Calculated properties

formula & theory & remark & result \\
\hline
orthorhombic Au₂O₃(010)/anosovite-type Ta₃N₅(001) & r2SCAN+rVV10 with HSE06 band edges & - & valence band lineup (Au₂O₃ measured from Ta₃N₅) -1.02 eV; conduction band lineup (Au₂O₃ measured from Ta₃N₅) -0.75 eV \\
orthorhombic AgCuS(001)/monoclinic La₂SiO₅(100) & r2SCAN+rVV10 with HSE06 band edges & - & valence band lineup (AgCuS measured from La₂SiO₅) 2.41 eV; conduction band lineup (AgCuS measured from La₂SiO₅) -2.71 eV \\
cubic BaS(100)/triclinic HfZrO₄(001) [baddeleyite (001)] & r2SCAN+rVV10 with HSE06 band edges & - & valence band lineup (BaS measured from HfZrO₄) 1.70 eV; conduction band lineup (BaS measured from HfZrO₄) -0.61 eV \\
cubic ErNiSb(110)/orthorhombic Sb₂S₃(100) & r2SCAN+rVV10 with HSE06 band edges & 4f levels left out & valence band lineup (ErNiSb measured from Sb₂S₃) 0.84 eV; conduction band lineup (ErNiSb measured from Sb₂S₃) -0.55 eV \\